Calculated properties

crystal & space group & case & functional & calculated widest gap in the density of states around E_F [eV] & calculated HOMO-LUMO gap [eV] \\
\hline
Mo2SSe3 & P3m1, no. 156 & Sc-for-Mo substitution (next to 6 Se), 1 in every 8 substituted & LDA & 0.295 & 0.000 \\
MgCdSTe & P3m1, no. 156 & Li-for-Mg substitution, biaxially strained by +1% in the ordered crystal's own (0001) plane, 1 out of 9 & PBE+D3 & 0.509 & 0.000 \\